{"formula": "gaseous ZnEt(OH2)", "case": "name: aqua(ethyl)zinc", "xc": "ωB97M-V//ωB97X-D3(BJ)", "remark": "not checked against measurements", "adiabatic EA (anion relaxes to weakly associated fragments) [eV]": 1.13}
{"formula": "gaseous Ti(C5Me5)(OMe)", "case": "name: methoxo(pentamethylcyclopentadienyl)titanium", "xc": "PBE0-D3(BJ)//ωB97X-D3(BJ)", "remark": "not checked against measurements; a ground state's spin is unsure; more diffuse functions might bind the anion more", "adiabatic electron affinity (EA_a) [eV]": 0.07, "anion VDE [eV]": 0.05}
{"formula": "gaseous SbBr2", "case": "name: antimony dibromide", "xc": "B2GP-PLYP-D3(BJ)//ωB97X-D3(BJ)", "remark": "not checked against measurements; a ground state's spin is unsure", "adiabatic electron affinity (EA_a) [eV]": 1.95, "anion VDE [eV]": 3.44}
{"formula": "gaseous SbFCl", "case": "name: chlorofluoroantimony", "xc": "PBE0-D3(BJ)//ωB97X-D3(BJ)", "remark": "not checked against measurements; a ground state's spin is unsure", "adiabatic electron affinity (EA_a) [eV]": 1.57, "anion VDE [eV]": 1.70}